{"compound": "layered Ruddlesden-Popper perovskite Sr4Zr3O10", "system": "(001)-oriented film under +2% biaxial strain, space group P21/c", "method": "r2SCAN+rVV10", "remark": "not checked against measurements; the Ruddlesden-Popper cell can't hold tilts that may lower it", "O contribution to the valence band maximum": 0.96, "fraction of Zr character at the bottom of the conduction band": 0.84, "fraction of Sr character at the bottom of the conduction band": 0.10, "fraction of O character at the bottom of the conduction band": 0.05}
{"compound": "Y-doped anatase TiO2 with 2 Y substituting for Ti and 1 oxygen vacancy per 24 formula units", "system": "most stable configuration found, stress-free, Pm symmetry", "method": "r2SCAN+rVV10", "remark": "not checked against measurements", "O contribution to the valence band maximum": 0.95, "fraction of Ti character at the bottom of the conduction band": 0.97}